Calculated properties

A Mg<sub>Ge</sub> center in alpha-quartz germanium(IV) oxide (P3<sub>1</sub>21, trigonal) (magnetic moment 4 μB in charge state +2 and 3 μB in charge state +1, metastable configuration in charge states +2 and +1) was studied in DD-r2SCAN (remark: the same atoms are lower as another defect), where its mass-weighted lattice relaxation ΔQ between the +2 and +1 charge states equals 3.24 amu^½ Å and its largest atomic displacement between the +2 and +1 charge states equals 0.26 angstrom.
Cu on Si's site in zinc-blende SiGe (F-43m) (an ordered alloy, net spin 0 μB at charge -1 and 1 μB at charge -2) was studied in DD-r2SCAN (remark: the spin is unsure), where its mass-weighted lattice relaxation ΔQ between the -1 and -2 charge states equals 1.61 amu^½ Å and its largest atomic displacement between the -1 and -2 charge states equals 0.07 angstrom.